a-Si–H (64 at.% Si and 36 at.% H, 1.860 g/cm3) by r2SCAN+rVV10 (remark: a learned potential made the glass) => modulus of elasticity in tension 58.2 GPa, mean coordination number (MCN) 3.98, avg. bond length 2.349 Å, energy of formation 0.184 eV per atom, mean normal stress (positive in compression) 0.59 GPa
a-SiBaOxNy (Si:Ba = 65:35, O:N = 67:33) by r2SCAN with HSE06's shift (remark: a learned potential made the glass) => calculated Tauc-plot optical bandgap 4.66 eV, real part of the refractive index at 633 nm 1.768
a-AlSiOxNy (Al:Si = 51:49, O:N = 75:25) by r2SCAN meta-GGA (remark: a learned potential made the glass) => calculated bandgap with tail states 3.59 eV
amorphous germanium-silicon-arsenic-tellurium (17 at.% Ge, 15 at.% Si, 10 at.% As and 58 at.% Te) by a learned potential => mass density ρ_m 4.806 g cm⁻³, number density 29.51 atoms/nm³, average CN 2.772
a-ZrHfOxNy (Zr:Hf = 91:9, O:N = 65:35) by r2SCAN meta-GGA (remark: a learned potential made the glass) => static dielectric constant ε_0 26.5
a-Si0.48La0.21Y0.18Al0.13O1.74 by r2SCAN with HSE06's shift (remark: a learned potential made the glass) => real part of the refractive index at 633 nm 1.740
amorphous Si65H35 at 2.146 g/cm³ by r2SCAN with HSE06's shift (remark: a learned potential made the glass; this method failed a lab check: refractive index) => real part of the refractive index at 633 nm 3.615
a-Al0.69Ge0.2Zr0.11O1.655 by r2SCAN meta-GGA (remark: a learned potential made the glass) => static dielectric constant ε_0 10.1